## SiMe2(NMe2)2 adsorbed on hydroxylated monoclinic HfO2(-111), with 2.3 terminal OH, 2.3 bridging OH and 2.3 H2O per nm², coverage 0.76 per nm², intact
HSE06-D3//r2SCAN+rVV10 results
remark: not checked against measurements
adsorption energy (negative if bound): -0.98 eV

## HNEt2 adsorbed on Si0.5Ge0.5(100)-(2×1), with one H on each dimer atom, coverage 0.82 per nm², intact
HSE06-D3//r2SCAN+rVV10 results
remark: not checked against measurements; one random arrangement of the alloy
adsorption energy (negative if bound): -0.45 eV

## HCl on unpassivated, bare Ni(111), coverage 1.20 per nm², intact
rev-vdW-DF2 results
remark: the same calculation in r2SCAN+rVV10 missed its lab check; at best metastable, as a reacted form is lower in r2SCAN+rVV10
adsorption energy (negative if bound): -0.23 eV

## NH2 over Ru(0001) partly covered by a (2×2) O adlayer of one-quarter monolayer in hcp threefold hollows, coverage 0.99 per nm², intact
r2SCAN+rVV10 results
remark: not checked against measurements
adsorption energy (negative if bound): -3.06 eV